{"formula": "MgF2(110) facet", "case": "ligand transfer F* + SiCl4 → Cl* + SiFCl3, which hands Cl to a top Mg atom (originally bonded to 5 F), 1.58 nm^2 surface supercell", "xc": "rev-vdW-DF2//r2SCAN+rVV10", "remark": "not checked against measurements; the ligand ends on another atom", "reaction energy (from the most strongly bound state found to the separated products) [eV]": 0.76}
{"formula": "dissociation of adsorbed Al(CH3)ClI into Al(CH3)Cl* and I* on Al-terminated ZrAl3(110) (D0₂₃ structure)", "xc": "RPBE//rev-vdW-DF2", "remark": "this method puts whole depositions too far uphill", "reaction energy (each species adsorbed separately) [eV]": -0.28}
{"formula": "elementary step SiH3CH3* ⟶ CH3* + SiH3* on NbSi2(10-12) (Si termination) precovered with 7.8 CH3O/nm²", "case": "cell cross-section 1.53 nm^2", "xc": "rev-vdW-DF2", "remark": "not checked against measurements; the surface itself rearranges; an adsorbed state may be short-lived; the layer rearranges into a higher form than its reference, and a lower one may exist", "reaction energy (each species adsorbed separately) [eV]": 0.83}
{"formula": "Ge(111), with one H on each top Ge atom", "case": "etch step (*Ge)GeI3 → *GeI + GeI2(g) (GeI2 leaving; once the site has reacted with 2 HI), 1.25 nm² cell", "xc": "HSE06-D3(BJ)//r2SCAN+rVV10 with a ωB97M-V cluster correction", "remark": "r2SCAN+rVV10 missed its lab check on desorption", "reaction energy (to the separated products) [eV]": 0.84, "desorption energy of the gaseous product [eV]": 0.70}
{"formula": "decomposition of SiHI2* into SiI2* and H* over the Mo/Si-terminated (110) facet of MoSi2 in its tetragonal phase", "xc": "r2SCAN+rVV10//rev-vdW-DF2", "remark": "not checked against measurements", "reaction energy (each species adsorbed separately) [eV]": 0.37}
{"formula": "the reaction NHNH* → NHN* + H* on Rh(100)", "xc": "optB88-vdW//rev-vdW-DF2", "remark": "not checked against measurements", "reaction energy (each species adsorbed separately) [eV]": 0.13}
{"formula": "Al(CH3)2Cl* + RuF5* → Al(CH3)2ClF* + RuF4* step on the (110) surface of RuAl with mixed Al/Ru termination", "xc": "optB88-vdW//rev-vdW-DF2", "remark": "this method puts whole depositions too far uphill; an adsorbate has partly split", "reaction energy (each species adsorbed separately) [eV]": -1.20}
{"formula": "reaction HI* + Cl* → HCl* + I* on Ir(111) precovered with 7.8 Cl per nm²", "case": "cell cross-section 1.03 nm^2", "xc": "optB88-vdW//rev-vdW-DF2", "remark": "not checked against measurements; the layer rearranges into a higher form than its reference, and a lower one may exist; the search may have missed a lower arrangement of the layer", "reaction energy (each species adsorbed separately) [eV]": -0.74}
{"formula": "elementary step CCHCHC* → CHCHC* + C* over Ru(0001) in the presence of 9.8 preadsorbed O* per nm²", "case": "cell cross-section 1.02 nm^2", "xc": "RPBE//rev-vdW-DF2", "remark": "not checked against measurements", "reaction energy (each species adsorbed separately) [eV]": 1.59}
{"formula": "Al–Cl bond cleavage in surface-bound Al(N(CH3)2)3Cl, giving adsorbed Al(N(CH3)2)3 and adsorbed Cl, on Al/Cu-terminated η2-CuAl(001) (lattice axes b < c < a)", "xc": "r2SCAN+rVV10//rev-vdW-DF2", "remark": "this method puts whole depositions too far uphill", "reaction energy (each species adsorbed separately) [eV]": 0.38}
{"formula": "reaction Mo((CH3)3CN)2(N(CH3)2)2* → Mo((CH3)3CN)2(CH3NCH2)(N(CH3)2)* + H* on Mo(110) precovered with 4.6 CN per nm²", "case": "cell cross-section 1.75 nm^2", "xc": "RPBE//rev-vdW-DF2", "remark": "this method puts whole depositions too far uphill; the surface itself rearranges; the layer rearranges into a higher form than its reference, and a lower one may exist", "reaction energy (each species adsorbed separately) [eV]": -0.82}
{"formula": "amorphous SiO2 surface with an OH density of 4.1 nm⁻²", "case": "reaction O-H* + O-SbCl2* → (O)2SbCl* + HCl (later ligand exchange; following O-H* + SbCl3 → O-SbCl2* + HCl; the grafted Sb is bonded to one O of the surface), periodic surface cell, 1.45 nm²", "xc": "rev-vdW-DF2//r2SCAN+rVV10", "remark": "not checked against measurements; one patch of a glass that a learned potential made", "reaction energy (to the separated products) [eV]": 0.80, "reaction energy (to the adsorbed products, before desorption) [eV]": 0.39, "desorption energy of the gaseous product [eV]": 0.41}
{"formula": "4H-SiC(000-1) surface terminated by one H on every topmost C atom", "case": "etch step (*Si)3CH + I(g) → (*Si)3C• + HI(g) (I• taking H), 0.98 nm^2 surface supercell", "xc": "rev-vdW-DF2//r2SCAN+rVV10", "remark": "not checked against measurements; on the hexagonally stacked one of this polytype's two terraces; without the halogen atom's spin-orbit coupling", "reaction energy (from the separated reactants to the separated products) [eV]": 0.96}
{"formula": "the reaction CH2C(O)CHC(CH)O* → CH2C(O)CHCO* + CH* on Pt(111)", "xc": "r2SCAN+rVV10//rev-vdW-DF2", "remark": "not checked against measurements", "reaction energy (each species adsorbed separately) [eV]": -0.83}
{"formula": "SrTiO3 in the amorphous state", "case": "reaction Ti-O + NH3 → Ti-NH2 + H-O of one molecule with one Ti-O bond, one representative 1.78 Å bond forming angles of 99°, 108° and 133° at O, with 4 O ligands on the attacked Ti and 1 Ti and 3 Sr on the leaving O", "xc": "PBE0-D3(BJ) on r2SCAN+rVV10 geometries", "remark": "the same calculation in r2SCAN+rVV10 missed its lab check on reaction energies; a learned potential made the glass; other bonds change too; the search is unsure in glasses with a metal; the attacked bond doesn't fully break", "reaction energy (from the free gas and the empty glass, negative if favourable) [eV]": 1.37}
{"formula": "the reaction SiH3CH3* → CH3* + SiH3* on Si-terminated MnP-type RhSi(011) (axes b < a < c) precovered with 4.4 CH2CHCH2 per nm²", "case": "1.58 nm² cell", "xc": "rev-vdW-DF2", "remark": "not checked against measurements; the layer rearranges into a higher form than its reference, and a lower one may exist", "reaction energy (each species adsorbed separately) [eV]": -0.20}